hexagonal Ga2Sb [No. 194], uniaxially strained by +1.2% along [0001] by DFT-PBEsol (remark: without LO-TO splitting) => highest phonon wavenumber at q = 0 (without LO–TO splitting) 143 1/cm
CoAlF6 [R-3] by PET-OMat-S (machine-learned potential) => arithmetic mean of the Voigt and Reuss shear moduli 39.28 GPa, Hill-averaged Young's modulus 85.35 GPa, elastic tensor component C11 80.94 GPa, elastic tensor component C12 -18.11 GPa, elastic tensor component C13 26.80 GPa, elastic tensor component C33 105.5 GPa